Calculated properties

LAK + Boltzmann transport with a constant mean free path predicts that tetragonal W5Si3 (r2SCAN structure) (remark: the same calculation in r2SCAN missed its lab check; a component's sign depends on the scattering that is assumed) has an ordinary weak-field Hall coefficient at 295 K (negative if electron-like) (field along a) of -4.55 ×10⁻¹⁰ m³/C, an ordinary weak-field Hall coefficient at 295 K (negative if electron-like) (field along c) of -0.768 ×10⁻¹⁰ m³/C and an ordinary weak-field Hall coefficient at 295 K (negative if electron-like) (averaged over directions) of -3.29 ×10⁻¹⁰ m³/C.
LAK + Boltzmann transport with a constant mean free path predicts that PdMgY in P-62m (r2SCAN structure) (remark: the same calculation in r2SCAN missed its lab check; the mean Hall coefficient's sign depends on the scattering that is assumed; so anisotropic that a polycrystal's value can lie far from the mean) has an ordinary weak-field Hall coefficient at 295 K (negative if electron-like) (field along a) of -0.772 ×10⁻¹⁰ m³/C, an ordinary weak-field Hall coefficient at 295 K (negative if electron-like) (field along c) of -1.44 ×10⁻¹⁰ m³/C and an ordinary weak-field Hall coefficient at 295 K (negative if electron-like) (averaged over directions) of -0.995 ×10⁻¹⁰ m³/C.
r²SCAN + SOC + Boltzmann transport with a constant relaxation time gives PbCuLa in P6_3/mmc (r2SCAN structure) (remark: the same calculation in r2SCAN missed its lab check on Hall coefficients for a constant mean free path; the mean Hall coefficient's sign depends on the scattering that is assumed; so anisotropic that a polycrystal's value can lie far from the mean) an ordinary weak-field Hall coefficient at 295 K (negative if electron-like) (field along a) of 14.5 ×10⁻¹⁰ m³/C, an ordinary weak-field Hall coefficient at 295 K (negative if electron-like) (field along c) of 9.94 ×10⁻¹⁰ m³/C and an ordinary weak-field Hall coefficient at 295 K (negative if electron-like) (averaged over directions) of 13.0 ×10⁻¹⁰ m³/C.
PBEsol + Boltzmann transport with a constant mean free path predicts that Hg3La in P6_3/mmc (r2SCAN structure) (remark: the same calculation in r2SCAN missed its lab check; the mean Hall coefficient's sign depends on the scattering that is assumed) has an ordinary weak-field Hall coefficient at 295 K (negative if electron-like) (field along a) of -0.540 ×10⁻¹⁰ m³/C, an ordinary weak-field Hall coefficient at 295 K (negative if electron-like) (field along c) of 1.68 ×10⁻¹⁰ m³/C and an ordinary weak-field Hall coefficient at 295 K (negative if electron-like) (averaged over directions) of 0.199 ×10⁻¹⁰ m³/C.
LAK + Boltzmann transport with a constant relaxation time predicts that PtSn4-type Sn4Ir (r2SCAN structure, axes c < a < b) (remark: the same calculation in r2SCAN missed its lab check on Hall coefficients for a constant mean free path) has an ordinary weak-field Hall coefficient at 295 K (negative if electron-like) (field along a) of 3.71 ×10⁻¹⁰ m³/C, an ordinary weak-field Hall coefficient at 295 K (negative if electron-like) (field along b) of 5.80 ×10⁻¹⁰ m³/C, an ordinary weak-field Hall coefficient at 295 K (negative if electron-like) (field along c) of 6.00 ×10⁻¹⁰ m³/C and an ordinary weak-field Hall coefficient at 295 K (negative if electron-like) (averaged over directions) of 5.17 ×10⁻¹⁰ m³/C.
PBEsol + Boltzmann transport with a constant relaxation time gives Rh8Sr3B6 in Fmmm (r2SCAN structure, axes a < b < c) (remark: the same calculation in r2SCAN missed its lab check on Hall coefficients for a constant mean free path) an ordinary weak-field Hall coefficient at 295 K (negative if electron-like) (field along a) of 5.26 ×10⁻¹⁰ m³/C, an ordinary weak-field Hall coefficient at 295 K (negative if electron-like) (field along b) of 2.36 ×10⁻¹⁰ m³/C, an ordinary weak-field Hall coefficient at 295 K (negative if electron-like) (field along c) of 6.41 ×10⁻¹⁰ m³/C and an ordinary weak-field Hall coefficient at 295 K (negative if electron-like) (averaged over directions) of 4.68 ×10⁻¹⁰ m³/C.
LAK + Boltzmann transport with a constant relaxation time gives Pt4Lu3 in R-3 (r2SCAN structure) (remark: the same calculation in r2SCAN missed its lab check on Hall coefficients for a constant mean free path; the mean Hall coefficient's sign depends on the scattering that is assumed) an ordinary weak-field Hall coefficient at 295 K (negative if electron-like) (field along a) of -0.365 ×10⁻¹⁰ m³/C, an ordinary weak-field Hall coefficient at 295 K (negative if electron-like) (field along c) of -3.65 ×10⁻¹⁰ m³/C and an ordinary weak-field Hall coefficient at 295 K (negative if electron-like) (averaged over directions) of -1.46 ×10⁻¹⁰ m³/C.
r²SCAN + Boltzmann transport with a constant mean free path gives Zr7P4 in C2/m (r2SCAN structure, axes b < c < a) (remark: this method missed its lab check; the mean Hall coefficient's sign depends on the scattering that is assumed; the bands' parts of the mean Hall coefficient nearly cancel, so unequal scattering could change even its sign; so anisotropic that a polycrystal's value can lie far from the mean) an ordinary weak-field Hall coefficient at 295 K (negative if electron-like) (averaged over directions) of -1.01 ×10⁻¹⁰ m³/C.
r²SCAN + Boltzmann transport with a constant relaxation time gives B19 MoRh in Pmma (r2SCAN structure, axes b < a < c) (remark: this method missed its lab check on Hall coefficients for a constant mean free path; the lattice has imaginary phonons at 295 K in one or more functionals) an ordinary weak-field Hall coefficient at 295 K (negative if electron-like) (field along a) of 1.79 ×10⁻¹⁰ m³/C, an ordinary weak-field Hall coefficient at 295 K (negative if electron-like) (field along b) of 2.47 ×10⁻¹⁰ m³/C, an ordinary weak-field Hall coefficient at 295 K (negative if electron-like) (field along c) of 0.918 ×10⁻¹⁰ m³/C and an ordinary weak-field Hall coefficient at 295 K (negative if electron-like) (averaged over directions) of 1.73 ×10⁻¹⁰ m³/C.
HSE06 + Boltzmann transport with a constant mean free path gives Cu5Pd5B2 in F-43m (r2SCAN structure) (remark: the same calculation in r2SCAN missed its lab check; may not be converged) an ordinary weak-field Hall coefficient at 295 K (negative if electron-like) of -5.95 ×10⁻¹⁰ m³/C.
LAK + Boltzmann transport with a constant mean free path gives LaLiGe2 in Pnma (r2SCAN structure, axes b < a < c) (remark: the same calculation in r2SCAN missed its lab check; so anisotropic that a polycrystal's value can lie far from the mean) an ordinary weak-field Hall coefficient at 295 K (negative if electron-like) (field along a) of -1.81 ×10⁻¹⁰ m³/C, an ordinary weak-field Hall coefficient at 295 K (negative if electron-like) (field along b) of -8.95 ×10⁻¹⁰ m³/C, an ordinary weak-field Hall coefficient at 295 K (negative if electron-like) (field along c) of 3.98 ×10⁻¹⁰ m³/C and an ordinary weak-field Hall coefficient at 295 K (negative if electron-like) (averaged over directions) of -2.26 ×10⁻¹⁰ m³/C.
r²SCAN + Boltzmann transport with a constant mean free path gives B2 ScAl in Pm-3m (r2SCAN structure) (remark: this method missed its lab check; the bands' parts of the mean Hall coefficient nearly cancel, so unequal scattering could change even its sign) an ordinary weak-field Hall coefficient at 295 K (negative if electron-like) of -0.689 ×10⁻¹⁰ m³/C.
r²SCAN + SOC + Boltzmann transport with a constant relaxation time gives Cu2MgLa2 in P4/mbm (r2SCAN structure) (remark: the same calculation in r2SCAN missed its lab check on Hall coefficients for a constant mean free path) an ordinary weak-field Hall coefficient at 295 K (negative if electron-like) (field along a) of -4.59 ×10⁻¹⁰ m³/C, an ordinary weak-field Hall coefficient at 295 K (negative if electron-like) (field along c) of -3.74 ×10⁻¹⁰ m³/C and an ordinary weak-field Hall coefficient at 295 K (negative if electron-like) (averaged over directions) of -4.31 ×10⁻¹⁰ m³/C.
r²SCAN + SOC + Boltzmann transport with a constant mean free path gives NiLu in Pnma (r2SCAN structure, axes b < c < a) (remark: the same calculation in r2SCAN missed its lab check; a component's sign depends on the scattering that is assumed; so anisotropic that a polycrystal's value can lie far from the mean) an ordinary weak-field Hall coefficient at 295 K (negative if electron-like) (field along a) of -0.483 ×10⁻¹⁰ m³/C, an ordinary weak-field Hall coefficient at 295 K (negative if electron-like) (field along b) of -0.420 ×10⁻¹⁰ m³/C, an ordinary weak-field Hall coefficient at 295 K (negative if electron-like) (field along c) of 1.58 ×10⁻¹⁰ m³/C and an ordinary weak-field Hall coefficient at 295 K (negative if electron-like) (averaged over directions) of 0.227 ×10⁻¹⁰ m³/C.
LAK + Boltzmann transport with a constant relaxation time predicts that Mo5Ge3 in I4/mcm (r2SCAN structure) (remark: the same calculation in r2SCAN missed its lab check on Hall coefficients for a constant mean free path) has an ordinary weak-field Hall coefficient at 295 K (negative if electron-like) (field along a) of -3.52 ×10⁻¹⁰ m³/C, an ordinary weak-field Hall coefficient at 295 K (negative if electron-like) (field along c) of 3.08 ×10⁻¹⁰ m³/C and an ordinary weak-field Hall coefficient at 295 K (negative if electron-like) (averaged over directions) of -1.32 ×10⁻¹⁰ m³/C.
r²SCAN + SOC + Boltzmann transport with a constant relaxation time gives NaIrO3 in Cmcm (r2SCAN structure, axes a < c < b) (remark: the same calculation in r2SCAN missed its lab check on Hall coefficients for a constant mean free path; so anisotropic that a polycrystal's value can lie far from the mean; numerically unsure, as it hardly conducts in one direction) an ordinary weak-field Hall coefficient at 295 K (negative if electron-like) (field along a) of -0.898 ×10⁻¹⁰ m³/C, an ordinary weak-field Hall coefficient at 295 K (negative if electron-like) (field along b) of 0.460 ×10⁻¹⁰ m³/C, an ordinary weak-field Hall coefficient at 295 K (negative if electron-like) (field along c) of 2.54 ×10⁻¹⁰ m³/C and an ordinary weak-field Hall coefficient at 295 K (negative if electron-like) (averaged over directions) of 0.700 ×10⁻¹⁰ m³/C.
r²SCAN + Boltzmann transport with a constant mean free path gives InAu2Lu2 in P4/mbm (r2SCAN structure) (remark: this method missed its lab check; the bands' parts of the mean Hall coefficient nearly cancel, so unequal scattering could change even its sign; so anisotropic that a polycrystal's value can lie far from the mean) an ordinary weak-field Hall coefficient at 295 K (negative if electron-like) (field along a) of 2.51 ×10⁻¹⁰ m³/C, an ordinary weak-field Hall coefficient at 295 K (negative if electron-like) (field along c) of -2.74 ×10⁻¹⁰ m³/C and an ordinary weak-field Hall coefficient at 295 K (negative if electron-like) (averaged over directions) of 0.761 ×10⁻¹⁰ m³/C.
r²SCAN + Boltzmann transport with a constant relaxation time predicts that Ti2ZrO in Cmmm (r2SCAN structure, axes c < a < b) (remark: this method missed its lab check on Hall coefficients for a constant mean free path; the mean Hall coefficient's sign depends on the scattering that is assumed) has an ordinary weak-field Hall coefficient at 295 K (negative if electron-like) (field along a) of -1.31 ×10⁻¹⁰ m³/C, an ordinary weak-field Hall coefficient at 295 K (negative if electron-like) (field along b) of 4.74 ×10⁻¹⁰ m³/C, an ordinary weak-field Hall coefficient at 295 K (negative if electron-like) (field along c) of -1.79 ×10⁻¹⁰ m³/C and an ordinary weak-field Hall coefficient at 295 K (negative if electron-like) (averaged over directions) of 0.544 ×10⁻¹⁰ m³/C.
PBEsol + Boltzmann transport with a constant mean free path gives PdLi2Sb in F-43m (r2SCAN structure) (remark: the same calculation in r2SCAN missed its lab check) an ordinary weak-field Hall coefficient at 295 K (negative if electron-like) of 2.47 ×10⁻¹⁰ m³/C.
r²SCAN + Boltzmann transport with a constant mean free path gives AgPt5P in P4/mmm (r2SCAN structure) (remark: this method missed its lab check; the lattice has imaginary phonons at 295 K in one or more functionals; the mean Hall coefficient's sign depends on the scattering that is assumed; the bands' parts of the mean Hall coefficient nearly cancel, so unequal scattering could change even its sign) an ordinary weak-field Hall coefficient at 295 K (negative if electron-like) (field along a) of 1.29 ×10⁻¹⁰ m³/C, an ordinary weak-field Hall coefficient at 295 K (negative if electron-like) (field along c) of 0.766 ×10⁻¹⁰ m³/C and an ordinary weak-field Hall coefficient at 295 K (negative if electron-like) (averaged over directions) of 1.12 ×10⁻¹⁰ m³/C.
LAK + Boltzmann transport with a constant relaxation time predicts that BaIn2 in Imma (r2SCAN structure, axes a < b < c) (remark: the same calculation in r2SCAN missed its lab check on Hall coefficients for a constant mean free path) has an ordinary weak-field Hall coefficient at 295 K (negative if electron-like) (field along a) of 12.1 ×10⁻¹⁰ m³/C, an ordinary weak-field Hall coefficient at 295 K (negative if electron-like) (field along b) of 42.4 ×10⁻¹⁰ m³/C, an ordinary weak-field Hall coefficient at 295 K (negative if electron-like) (field along c) of 19.0 ×10⁻¹⁰ m³/C and an ordinary weak-field Hall coefficient at 295 K (negative if electron-like) (averaged over directions) of 24.5 ×10⁻¹⁰ m³/C.
r²SCAN + Boltzmann transport with a constant relaxation time gives Pb2Bi2Te5 in P-3m1 (r2SCAN structure) (remark: this method missed its lab check on Hall coefficients for a constant mean free path; without dispersion, so weakly bound layers or chains may lie too far apart; its Fermi surface is small, so slight doping could change this greatly; it has a gap, or nearly one, in some functional, so may be no metal; so anisotropic that a polycrystal's value can lie far from the mean) an ordinary weak-field Hall coefficient at 295 K (negative if electron-like) (field along a) of 144 ×10⁻¹⁰ m³/C, an ordinary weak-field Hall coefficient at 295 K (negative if electron-like) (field along c) of 236 ×10⁻¹⁰ m³/C and an ordinary weak-field Hall coefficient at 295 K (negative if electron-like) (averaged over directions) of 175 ×10⁻¹⁰ m³/C.
r²SCAN + Boltzmann transport with a constant relaxation time predicts that W2As3 in C2/m (r2SCAN structure, axes b < c < a) (remark: this method missed its lab check on Hall coefficients for a constant mean free path; a component's sign depends on the scattering that is assumed) has an ordinary weak-field Hall coefficient at 295 K (negative if electron-like) (averaged over directions) of -0.348 ×10⁻¹⁰ m³/C.
PBEsol + Boltzmann transport with a constant relaxation time gives InNi2La2 in Pbam (r2SCAN structure, axes c < a < b) (remark: the same calculation in r2SCAN missed its lab check on Hall coefficients for a constant mean free path; so anisotropic that a polycrystal's value can lie far from the mean) an ordinary weak-field Hall coefficient at 295 K (negative if electron-like) (field along a) of 0.680 ×10⁻¹⁰ m³/C, an ordinary weak-field Hall coefficient at 295 K (negative if electron-like) (field along b) of -1.50 ×10⁻¹⁰ m³/C, an ordinary weak-field Hall coefficient at 295 K (negative if electron-like) (field along c) of -12.7 ×10⁻¹⁰ m³/C and an ordinary weak-field Hall coefficient at 295 K (negative if electron-like) (averaged over directions) of -4.51 ×10⁻¹⁰ m³/C.